| Formula | Method | Isotropic shear modulus [GPa] | Polycrystalline Young's modulus E [GPa] | ν_iso | Elastic tensor component C11 [GPa] | Elastic tensor component C12 [GPa] | Elastic tensor component C13 [GPa] |
|---|---|---|---|---|---|---|---|
| monoclinic zinc tungstate | DFT-r2SCAN | 56.3 | 151 | 0.344 | 240 | 114 | 126 |